Substitutional chlorine on the selenium site in a sheet of PtTa2S4Se2 (1/10 substitution) was studied in HSE06 hybrid DFT, where its near-Fermi-level density of states (DOS, window half-width ≈ 0.4 eV) equals 0.080 states/eV per atom.
Within r²SCAN+D3(BJ), SnZrBr6 (C2/m, #12) (remark: doubtful) is found to have an electron effective mass m* of 1.17 m₀.
Within PET-OMAD-S (machine-learned potential), HfRhAl (Pnma) is found to have an average volume per atom of 16.6 Å^3/atom.
Within r2SCAN meta-GGA, a neutral W vacancy in a sheet of WMoSeTe3 (36-atom cell) is found to have a computed largest energy gap near the Fermi level of 0.315 eV and a computed E_LUMO − E_HOMO of 0.000 eV.